First-principles data

With BLYP, we obtain for WTe2 (Pmn21) (remark: it relaxed far from the starting structure) a local spin moment on W of 0.00 μ_B.